Q: What does r2SCAN molecular dynamics give for one impact of a neutral 15 eV Ar atom on Mo(110), with half a layer of O in threefold hollows (2×1) (incident along the normal, aimed at a point 0.1 Å from the highest Mo atom, on a line that passes 1.77 Å from O 1.1 Å above the top and 1.78 Å from O 1.1 Å above the top, slab at 0 K, depths below the host's highest atom, negative above it) (remark: one trajectory, not a mean)?
A: The projectile depth at 64.5 fs is -2.38 Å, the projectile depth at 77.2 fs is -2.85 Å, the projectile depth at 89.8 fs is -3.34 Å, the projectile depth at 115 fs is -4.31 Å and the projectile depth at 127.5 fs is -4.80 Å.

Q: What does r2SCAN molecular dynamics give for one impact of a neutral 25 eV He atom on pristine W(100) (incidence: normal, impact parameters: 1.45 Å (first-layer W) and 1.35 Å (W, 1.5 Å deep), slab temperature: 0 K, depth origin: topmost host atom, positive downward) (remark: one trajectory, not a mean)?
A: The projectile depth at 0.4 fs is -3.17 Å, the projectile depth at 2.2 fs is -2.52 Å, the projectile depth at 4.1 fs is -1.87 Å, the projectile depth at 6 fs is -1.22 Å, the projectile depth at 8 fs is -0.57 Å and the projectile depth at 10 fs is 0.07 Å.